Computed values

compound; symmetry; case; functional; IP [eV]
(1 0 0) beta-gallium oxide surface; C2/m; 6.0 Å thick film; LDA; 7.4